DFT results

| Compound | Space group | System | Method | Result |
|---|---|---|---|---|
| magnesium manganese phosphide MgMn6P4 | No. 187 | - | r²SCAN+rVV10 | density of states within about 0.4 eV of the Fermi level 0.424 states/eV per atom; spin polarisation near the Fermi level -0.62 %; largest spin moment on one atom 2.844 μB |
| chromium zirconium tantalum carbide CrZr2TaC4 | No. 65 | neutral Cr-site vacancy (V_Cr), 32-atom simulation cell | DFT-PBEsol | density of states within about 0.4 eV of the Fermi level 0.314 states/eV per atom; spin polarisation near the Fermi level 17.25 %; net spin moment of the cell 3.153 μB; largest spin moment on one atom 1.598 μB |
| Mo-Ir compound MoIr3 | No. 194 | - | DFT-HSE06 | density of states within about 0.4 eV of the Fermi level 0.477 states/eV per atom |
| zirconium titanium carbide Zr6TiC7 | No. 12 | Hf on the Zr site (Hf_Zr) (site 1 of 3), 1 in every 18 substituted | DFT-PBEsol | density of states within about 0.4 eV of the Fermi level 0.167 states/eV per atom |
| Ba3CaMg2 | P4/mmm | neutral Ca vacancy, 24-atom cell | DFT-r2SCAN | density of states within about 0.4 eV of the Fermi level 1.111 states/eV per atom |
| Ni-Ag-Cu-Al compound NiAgCu2Al6 | No. 8 | neutral Al-site vacancy (V_Al) (site 5 of 6), 30-atom simulation cell | r²SCAN+rVV10 | density of states within about 0.4 eV of the Fermi level 0.210 states/eV per atom |
| YSc4 | C2/m | neutral Sc vacancy, 30-atom cell | r²SCAN+D3(BJ) | density of states within about 0.4 eV of the Fermi level 1.679 states/eV per atom |
| La-Pd-Ga compound LaPdGa | No. 187 | Pt on the Pd site (Pt_Pd), dopant: Pt, 8.33% | r²SCAN+SOC | density of states within about 0.4 eV of the Fermi level 0.703 states/eV per atom |